Computed values

YSc3O6 (P2_1/m, #11), Sc vacancy, site 2e at 0.45 0.25 0.33 / r2SCAN with HSE06 band edges (remark: further charges may be stable) / ZPL energy for electron capture by the -2 charge state 2.93 eV / lattice reorganization energy λ (e⁻ capture, initial q = -2) 1.12 eV / average phonon energy for electron capture in charge state -2 59 meV / lower limit of the Huang-Rhys parameter for electron capture at q = -2 19.1 / classical barrier for nonradiative electron capture in the -2 charge state 0.73 eV / emission maximum assuming radiative electron capture by a center of charge -2 1.81 eV
Ti2O(PO4)2 (P-1, #2), O-site F, site 2i at 0.25 1.0 0.11 / r2SCAN with HSE06 band edges (remark: further charges may be stable) / zero-phonon line (ZPL) for hole capture at q = 0 3.48 eV / Franck–Condon relaxation energy on hole trapping by the 0 charge state 1.00 eV / average phonon energy for hole capture in charge state 0 106 meV / Huang–Rhys factor (lower bound) for hole capture in the 0 charge state 9.4 / ΔE_b (classical, nonradiative hole capture, q = 0) 1.54 eV / E_em (radiative h⁺ capture, initial charge 0) 2.48 eV
TlVO(SO4)2 (P2_12_12_1, #19), O vacancy, site 4a at 0.05 0.59 0.36 / r2SCAN with HSE06 band edges (remark: further charges may be stable) / zero-phonon line (ZPL) for hole capture at q = +1 1.64 eV / Franck–Condon relaxation energy on hole trapping by the +1 charge state 0.99 eV / average phonon energy for hole capture in charge state +1 76 meV / ΔE_b (classical, nonradiative hole capture, q = +1) 0.10 eV
Ca2Al2O5 (Ima2), Ca vacancy / r2SCAN with HSE06 band edges (remark: further charges may be stable) / ZPL energy for electron capture by the -1 charge state 3.87 eV / lattice reorganization energy λ (e⁻ capture, initial q = -1) 1.14 eV / average phonon energy for electron capture in charge state -1 67 meV / lower limit of the Huang-Rhys parameter for electron capture at q = -1 16.9 / classical barrier for nonradiative electron capture in the -1 charge state 1.64 eV / emission maximum assuming radiative electron capture by a center of charge -1 2.73 eV
ilmenite-type magnesium titanate, Mg-site Al / r2SCAN with HSE06 band edges (remark: further charges may be stable) / zero-phonon line (ZPL) for hole capture at q = 0 4.34 eV / Franck–Condon relaxation energy on hole trapping by the 0 charge state 0.90 eV / average phonon energy for hole capture in charge state 0 71 meV / Huang–Rhys factor (lower bound) for hole capture in the 0 charge state 12.6 / ΔE_b (classical, nonradiative hole capture, q = 0) 3.29 eV / E_em (radiative h⁺ capture, initial charge 0) 3.44 eV
Na2BeSiO4 (P21/c), O vacancy, site 4e at 0.06 0.24 0.38 / r2SCAN with HSE06 band edges (remark: further charges may be stable) / ZPL energy for electron capture by the +1 charge state 3.46 eV / lattice reorganization energy λ (e⁻ capture, initial q = +1) 1.48 eV / average phonon energy for electron capture in charge state +1 71 meV / lower limit of the Huang-Rhys parameter for electron capture at q = +1 20.8 / classical barrier for nonradiative electron capture in the +1 charge state 0.66 eV / emission maximum assuming radiative electron capture by a center of charge +1 1.97 eV
SrO3 (Aea2, #41), O-site Cl, site 8b at 0.12 0.14 0.62 / r2SCAN with HSE06 band edges (remark: further charges may be stable) / ZPL energy for electron capture by the 0 charge state 2.49 eV / lattice reorganization energy λ (e⁻ capture, initial q = 0) 1.23 eV / average phonon energy for electron capture in charge state 0 81 meV / lower limit of the Huang-Rhys parameter for electron capture at q = 0 15.2 / classical barrier for nonradiative electron capture in the 0 charge state 0.32 eV / emission maximum assuming radiative electron capture by a center of charge 0 1.26 eV
alpha-silver antimony sulfide (C2/c, #15), Sb-site Te / r2SCAN with HSE06 band edges / ZPL energy for electron capture by the 0 charge state 1.12 eV / lattice reorganization energy λ (e⁻ capture, initial q = 0) 0.77 eV / average phonon energy for electron capture in charge state 0 15 meV / classical barrier for nonradiative electron capture in the 0 charge state 0.04 eV
zincblende indium phosphide (F-43m, #216), P-site O / r2SCAN+rVV10 with HSE06 band edges / zero-phonon line (ZPL) for hole capture at q = 0 0.99 eV / Franck–Condon relaxation energy on hole trapping by the 0 charge state 0.18 eV / average phonon energy for hole capture in charge state 0 25 meV / Huang–Rhys factor (lower bound) for hole capture in the 0 charge state 7.2 / ΔE_b (classical, nonradiative hole capture, q = 0) 0.90 eV / E_em (radiative h⁺ capture, initial charge 0) 0.81 eV
Rb2AgAs3Se6 (P2_1/c, #14), Ag vacancy / r2SCAN+rVV10 with HSE06 band edges (remark: further charges may be stable) / ZPL energy for electron capture by the 0 charge state 1.56 eV / lattice reorganization energy λ (e⁻ capture, initial q = 0) 0.51 eV / average phonon energy for electron capture in charge state 0 15 meV / lower limit of the Huang-Rhys parameter for electron capture at q = 0 34.0 / classical barrier for nonradiative electron capture in the 0 charge state 0.54 eV / emission maximum assuming radiative electron capture by a center of charge 0 1.05 eV
KScO2 (R-3m, #166), O self-interstitial / r2SCAN with HSE06 band edges (remark: further charges may be stable) / zero-phonon line (ZPL) for hole capture at q = -2 3.26 eV / Franck–Condon relaxation energy on hole trapping by the -2 charge state 1.40 eV / average phonon energy for hole capture in charge state -2 50 meV / Huang–Rhys factor (lower bound) for hole capture in the -2 charge state 27.9 / ΔE_b (classical, nonradiative hole capture, q = -2) 0.62 eV / E_em (radiative h⁺ capture, initial charge -2) 1.86 eV
M-LiTa3O8, Li self-interstitial / r2SCAN with HSE06 band edges (remark: further charges may be stable) / zero-phonon line (ZPL) for hole capture at q = 0 4.57 eV / Franck–Condon relaxation energy on hole trapping by the 0 charge state 0.62 eV / average phonon energy for hole capture in charge state 0 91 meV / Huang–Rhys factor (lower bound) for hole capture in the 0 charge state 6.8 / ΔE_b (classical, nonradiative hole capture, q = 0) 6.27 eV / E_em (radiative h⁺ capture, initial charge 0) 3.95 eV